Simulation summary

Task: estimate the DFT-PBEsol result for the (010) surface plane of Hf1 Se3 Tl2 (P2₁/m, no. 11) (5.9-Å-thick slab).
Answer: ionization potential 5.33 eV

Task: estimate the DFT-HSE06 result for ordered Ta₀.₄Nb₀.₆ (Fmmm, no. 69).
Answer: density of states within about 0.4 eV of the Fermi level 1.164 states/eV per atom